Simulation summary

## NH2/NH-terminated β-Si3N4(0001) (6.0 NH2 nm⁻², 6.0 NH nm⁻²), band of the twist of CH2 bonded to C and N (mixed with the rock of CH3 bonded to C; one mode per cell) at the reacting site after the step N-Hf(NH2)(NEtMe)2* + NH3 → N-Hf(NH2)2(NEtMe)* + HNEtMe (earlier: Hf(NEtMe)4 binds at N-H and loses NEtMe as HNEtMe, then NH3 replaces the grafted group's NEtMe with NH2, releasing HNEtMe), 1.5 nm² cell
rev-vdW-DF2 results
remark: not checked against measurements; the product may have lower forms
infrared intensity per cell for polarization perpendicular to the surface: 0.0 km/mol

## otherwise H-covered Si(110), band of the bend of SiH bonded to three Si (mixed with the bend of SiH bonded to Ge and two Si; 4 modes per cell) beside the reacting site before the step SiH2Cl2(g) → SiH2Cl* + Cl* (at two bonded surface atoms (bare Si and bare Ge)), 1.3 nm² cell
DFT (PBEsol) results
remark: not checked against measurements; rough, from few k-points
IR intensity per cell summed over both in-plane directions: 1200 km/mol

## a-SiO2 (4.1 OH/nm²), band of the Hf-N stretch of N bonded to two C and Hf (mixed with the N-C stretch of CH2 bonded to C and N; the 2nd highest in wavenumber of 3 such; one mode per cell) at the reacting site after the step O-H* + Hf(NEtMe)4 → O-Hf(NEtMe)3* + HNEtMe, 1.5 nm² cell
rev-vdW-DF2 results
remark: not checked against measurements; one small patch, and a learned potential made the glass; the product may have lower forms
infrared intensity per cell for polarization perpendicular to the surface: 0.8 km/mol

## a-InGaZnO4 (6.9 OH/nm²), band of the Ga-O stretch of OH bonded to Ga and In (one mode per cell) at the reacting site after the step O-SiH2(NHtBu)* + H2O → O-SiH2(OH)* + tBuNH2 (earlier: SiH2(NHtBu)2 binds at O-H and loses NHtBu as tBuNH2), 1.2 nm² cell
DFT (PBEsol) results
remark: not checked against measurements; one small patch, and a learned potential made the glass; the product may have lower forms
infrared intensity per cell for polarization perpendicular to the surface: 1.7 km/mol

## Ge(100)-(2×1) with the dangling bond of each dimer atom saturated by H, band of the rock of CH3 bonded to N (mixed with the rock of CH3 bonded to C; the lower in wavenumber of 2 such; 2 modes per cell) at the reacting site after the step Ge-H* + Hf(NEtMe)4 → Ge-NEtMe* + HfH(NEtMe)3, 1.3 nm² cell
DFT (PBEsol) results
remark: not checked against measurements; the product may have lower forms; rough, from few k-points
IR intensity per cell summed over both in-plane directions: 38 km/mol

## a-Al2O3 (7.2 OH/nm²), band of the bend of OH bonded to two Al (the 3rd highest in wavenumber of 4 such; one mode per cell) at the reacting site after the step O-H* + HfCl4 → O-HfCl3* + HCl, 1.1 nm² cell
DFT (PBEsol) results
remark: not checked against measurements; one small patch, and a learned potential made the glass; other bonds also changed, which the equation doesn't show; the product may have lower forms
infrared intensity per cell for polarization perpendicular to the surface: 22 km/mol

## Ru(0001) with no preadsorbed species, band of the rock of CH3 bonded to three Ru (the higher in wavenumber of 2 such; one mode per cell) at the reacting site after the step InMe3 → InMe2* + Me*, 1.0 nm² cell
r²SCAN+rVV10 results
remark: not checked against measurements; the product may have lower forms
infrared intensity per cell for polarization perpendicular to the surface: 0.0 km/mol

## otherwise hydrogen-terminated 4H-SiC(11-20) surface, band of the bend of SiH bonded to three C (mixed with the Si-C stretch of C bonded to four Si; the highest in wavenumber of 3 such; one mode per cell) at the reacting site after the step SiH4(g) → SiH3* + H* (at two bonded surface atoms (bare Si and bare C)), 1.1 nm² cell
DFT (PBEsol) results
remark: not checked against measurements; the product may have lower forms
infrared intensity per cell for polarization perpendicular to the surface: 71 km/mol

## bare Mo(110), band of the umbrella of CH3 bonded to three Mo (mixed with the antisymmetric deformation of CH3 bonded to three Mo; one mode per cell) at the reacting site after the step OMe* → O* + CH3* (earlier: OMe is adsorbed alone), 1.1 nm² cell
r²SCAN+rVV10 results
remark: not checked against measurements; the product may have lower forms
infrared intensity per cell for polarization perpendicular to the surface: 9.6 km/mol

## bare Ir(111), band of the bend of IrH bonded to 9 Ir (the higher in wavenumber of 2 such; one mode per cell) at the reacting site after the step H2O → OH* + H* (H2O dissociates at a bond to H), 1.0 nm² cell
r²SCAN+rVV10 results
remark: not checked against measurements; the product may have lower forms
infrared intensity per cell for polarization perpendicular to the surface: 2.4 km/mol

## bare Rh(111), band of the Mo-F stretch of F bonded to Mo (one mode per cell) at the reacting site after the step MoF6 → MoF5* + F*, 1.0 nm² cell
DFT (PBEsol) results
remark: not checked against measurements; the product may have lower forms
infrared intensity per cell for polarization perpendicular to the surface: 76 km/mol

## W(110) with no preadsorbed species, band of the in-plane vibration of H bonded to three W (the lower in wavenumber of 2 such; one mode per cell) at the reacting site after the step EtSH → SEt* + H* (EtSH dissociates at a bond to H), 1.1 nm² cell
r²SCAN+rVV10 results
remark: not checked against measurements; the product may have lower forms
infrared intensity per cell for polarization perpendicular to the surface: 0.1 km/mol

## AlN(10-10) with 1 ML NH2 atop surface Al and 1 ML H atop surface N (one per site), band of the antisymmetric N-H stretch of weakly hydrogen-bonded NH2 bonded to Hf (one mode per cell) at the reacting site before the step N-H* + N-Hf(NH2)3* → (N)2Hf(NH2)2* + NH3 (earlier: HfCl4 binds at N-H and loses Cl as HCl, then NH3 replaces the grafted group's Cl with NH2, releasing HCl (three times)), 0.9 nm² cell
r²SCAN+rVV10 results
remark: not checked against measurements
infrared intensity per cell for polarization perpendicular to the surface: 3.6 km/mol

## Co(0001) with no preadsorbed species, band of the symmetric Co-Cl stretch of Cl bonded to three Co (mixed with the motion of the slab's own bonds; one mode per cell) at the reacting site after the step MoOCl4 → MoOCl3* + Cl*, 0.8 nm² cell
DFT (PBEsol) results
remark: not checked against measurements; the product may have lower forms
infrared intensity per cell for polarization perpendicular to the surface: 1.8 km/mol

## one-third dissociated H2S monolayer on zinc-blende ZnS(110) (one molecule per surface Zn, fragments SH and H), band of the antisymmetric C-H stretch of CH3 bonded to Si (6 modes per cell) at the reacting site after the step S-H* + SiMe3(NMe2) → S-SiMe3* + HNMe2, 1.2 nm² cell
rev-vdW-DF2 results
remark: not checked against measurements; the product may have lower forms
infrared intensity per cell for polarization perpendicular to the surface: 3.8 km/mol

## OH-covered monoclinic HfO2(-111) (2.3 terminal OH nm⁻², 2.3 bridging OH nm⁻²), band of the O-H stretch of hydrogen-bonded OH bonded to two Hf (one mode per cell) at the reacting site before the step O-H* + InMe3 → O-InMe2* + CH4, 1.3 nm² cell
rev-vdW-DF2 results
remark: not checked against measurements
infrared intensity per cell for polarization perpendicular to the surface: 38 km/mol